According to r2SCAN with spin–orbit coupling, Ni2Si2Zr [I4/mmm, tetragonal] (remark: not checked against measurements) has a product of bulk resistivity and electron mean free path for current along a, with constant mean free path of 11.7 ×10⁻¹⁶ Ω m², a (ρ₀λ)_c, constant mean free path of 7.24 ×10⁻¹⁶ Ω m² and a direction-averaged ρ₀λ product (constant mean free path approximation) of 9.70 ×10⁻¹⁶ Ω m². According to HSE06, BaCd11 [I41/amd, tetragonal] (DFT-r2SCAN optimised crystal structure) has a product of bulk resistivity and electron mean free path for current along a, with constant mean free path of 28.7 ×10⁻¹⁶ Ω m², a (ρ₀λ)_c, constant mean free path of 34.8 ×10⁻¹⁶ Ω m² and a ρ·λ (constant-MFP model, with ρ taken as 3/Tr σ) of 30.5 ×10⁻¹⁶ Ω m².